DFT results

amorphous InGaZnO4 (a-InGaZnO4), O atom (bonded to 4 In; 3.07 Å from the defect) at an O vacancy (charge 0; the missing O was bonded to 1 In, 1 Ga and 2 Zn; nearest metals In at 1.7 Å, Ga at 1.7 Å, Zn at 2.4 Å, Zn at 2.8 Å and In at 3.6 Å) by r²SCAN (remark: not checked against measurements; a learned potential made the glass; with the core hole its sign may differ) -> initial-state O 1s binding energy relative to the average for oxygen in the defect-free film 0.14 eV, O 1s binding energy shift in the initial-state approximation, relative to the same atom without the defect -0.28 eV
amorphous Ga2O3 (a-Ga2O3), O atom (bonded to 3 Ga; 3.01 Å from the defect) at interstitial H (charge +1; as a hydroxyl; nearest metals Ga at 2.4 Å, Ga at 2.5 Å, Ga at 2.5 Å, Ga at 2.7 Å and Ga at 2.8 Å) by r²SCAN (remark: not checked against measurements; a learned potential made the glass; without the cell's charged background, about 0.2 eV higher per unit of positive charge; with the core hole its sign may differ) -> initial-state O 1s binding energy relative to the average for oxygen in the defect-free film -0.36 eV, O 1s binding energy shift in the initial-state approximation, relative to the same atom without the defect 0.05 eV
amorphous mixed oxide of indium, gallium and zinc in the atomic proportions 3:1:2, O atom (neighbours In at 2.08 Å (which has 5 O), In at 2.11 Å (4 O), In at 2.15 Å (5 O); 2.4 Å from the defect) at an O vacancy (charge 0; the missing O was bonded to 4 In; nearest metals In at 1.7 Å, In at 2.1 Å, In at 2.2 Å, In at 2.4 Å and Ga at 3.4 Å) by r²SCAN (remark: not checked against measurements; a learned potential made the glass; includes a lasting rearrangement of the glass; with the core hole its sign may differ) -> initial-state O 1s binding energy relative to the average for oxygen in the defect-free film -0.12 eV, O 1s binding energy shift in the initial-state approximation, relative to the same atom without the defect -0.73 eV
amorphous In-Ga-Zn oxide (In:Ga:Zn = 5:1:3), O atom (neighbours Ga at 1.86 Å (which has 4 O), Zn at 1.99 Å (4 O), In at 2.20 Å (6 O), In at 2.22 Å (5 O); 3.96 Å from the defect) at an O vacancy holding one H (charge +1; as H on metal; the missing O was bonded to 3 In and 1 Zn; nearest metals In at 2.0 Å, In at 2.2 Å, Zn at 2.2 Å, In at 2.7 Å and In at 3.5 Å) by r²SCAN (remark: not checked against measurements; a learned potential made the glass; without the cell's charged background, about 0.2 eV higher per unit of positive charge; with the core hole its sign may differ) -> initial-state O 1s binding energy relative to the average for oxygen in the defect-free film 0.48 eV, O 1s binding energy shift in the initial-state approximation, relative to the same atom without the defect 0.53 eV